Computed values

When a neutral Ir vacancy (site 3 of 5) in Nb5Ir7 (space group Pmm2) (24-atom cell) is calculated with GGA-PBEsol, the density of states N(E) averaged over approximately EF ± 0.4 eV is 0.853 states/eV per atom. When a 2D sheet of ordered W0.25Mo0.75SeTe is calculated with r²SCAN+D3(BJ)-ATM (remark: doubtful), the E_vac − E_CBM is 4.28 eV. When Ta2VCo3 (space group P63/mmc) is calculated with GAM, the ΔEf is -0.13 eV/atom. We ran PBEsol+DMFT on Hf3TiIr12 (space group P4/mmm) and found that its highest long-lived on-site d-electron moment in the paramagnetic (PM) phase is 0.000 μ_B and its largest instantaneous d-electron local moment is 1.562 μ_B. We ran HSE06 on the (10-10) surface plane of ZrCu2Sn (space group P6_3/mmc) (11.1 Å film) (remark: doubtful: it includes the strain energy of another functional's geometry) and found that its surface energy is 1.83 J/m2. We ran GW (G₀W₀@r²SCAN) on SrPdBi2O6 (space group R3) and found that its computed maximum bandgap in the neighbourhood of the Fermi energy is 2.068 eV and its computed E_LUMO − E_HOMO is 2.068 eV. We ran MGGAC on a 2D sheet of TiTe5 (space group Cmcm) (2 layers) and found that its vacuum work function is 4.56 eV. We ran HSE06 on the (110) surface of InSn2Sb (space group I-42d) (7.0 Å film) (remark: doubtful: it includes the strain energy of another functional's geometry) and found that its surface energy is 0.49 J/m2. We ran TM on ordered HfPt6Al0.5Ga0.5 (space group I4/mmm) and found that its ΔEf is -0.84 eV/atom. We ran rev-vdW-DF2 on CrTe3Se8 (space group P-3m1) and found that its volumetric mass density is 5.846 g/cm^3, its mean NN distance is 2.655 Å, its cell length a is 7.783 Å, its unit cell dimension c is 5.775 Å, its average distance between Te and its 6 nearest neighbours is 2.823 Å and its average distance between Cr and its 6 nearest neighbours is 2.535 Å. When CdSnS2 (space group P4/mmm) is calculated with r²SCAN+D3(BJ), the cell length a is 3.957 Å and the unit cell dimension c is 5.580 Å. When the (10-10) surface plane of Y2FeCo3 (space group P6_3/mmc) (4.4 Å film) is calculated with HSE06 (remark: doubtful: the cells may be in different spin or electronic states, so their differences needn't come from the stated change), the density of states N(E) averaged over approximately EF ± 0.2 eV is 0.200 states/eV per atom, the near-EF spin polarization is 50.36 % and the maximum site-projected spin moment is 3.084 μ_B. When the (0001) surface plane of CrPd3Cu3 (space group P6_3/m) (6.6 Å film) is calculated with GGA-PBEsol (remark: not the ground state), the surface energy is 1.61 J/m2. We ran GGA-PBEsol on Co2PdNi (space group I-4m2) and found that its longitudinal sound speed in the polycrystalline material is 5.909 km s⁻¹, its transverse sound velocity vt of the polycrystalline aggregate is 3.124 km s⁻¹ and its elastic-constant Debye temperature TD is 459.4 K. When V_Sb^{0} in Sc2SbTe (space group R-3m) (28-atom cell) is calculated with r²SCAN+D3(BJ)-ATM, the density of states N(E) averaged over approximately EF ± 0.4 eV is 0.591 states/eV per atom. We ran MACE-MPA-0 (machine-learned potential) on LiLa2TaO6 (space group R-3) and found that its ΔEf is -3.26 eV/atom. When V_Sn^{0} (site 2 of 3) in ordered Sn0.75Ge0.25O2 (space group Cm) (36-atom cell) is calculated with r²SCAN+D3(BJ), the total spin magnetic moment of the cell is 4 μ_B and the maximum site-projected spin moment is 0.786 μ_B. When V_Ir^{0} (site 1 of 2) in CrIr2Rh (space group I-4m2) (32-atom cell, from the pure elements) is calculated with MACE-MPA-0 (machine-learned potential), the energy of formation is 2.12 eV. We ran LDA on I_S (next to 1 Cd and 3 Mg) in MgCd2S2Te (space group P3m1) (1 in 18) (remark: doubtful: it includes the strain energy of another functional's geometry) and found that its ΔE_sub is 1.11 eV. When Mn_Al in fluorite-type PtAl2 (1 in 16) is calculated with r²SCAN+rVV10 (remark: doubtful: it includes the strain energy of another functional's geometry), the ΔE_sub is 0.92 eV. We ran WC on the (10-10) surface plane of Y3RuGa3Ge2 (space group P-62m) (17.9 Å film) and found that its vacuum work function is 2.83 eV. We ran HSE06+D3 on a 2D sheet of ordered In0.5Ga0.5Se0.5Te0.5 (space group P6_3mc) (2 layers) and found that its energy of cleavage is 0.20 J/m2. When La4HfAs5 (space group I4) is calculated with MS1, the computed band gap Eg is 0.00 eV. We ran r²SCAN on a (100) film of Ba2MgAsSb (about 10 Å thick (on the ordered crystal's own axes), with Sr for the outermost Ba) and found that its ionisation energy is 3.73 eV.